Computed values

Task: estimate the r2SCAN meta-GGA result for hydrogen interstitial in melt-quenched amorphous InGaZnO4 (270 K/ps) (charge +1 (hydroxyl), O–Ga bond length 2.07 Å, O–In 2.19 and 2.26 Å, H to next O 1.53 Å) (remark: a learned potential made the glass; this method's wavenumbers just missed their lab check).
Answer: O-H stretching mode frequency (harmonic) 2630 cm^-1, O-H bond length 1.021 Å and Q_B(H) 0.63 e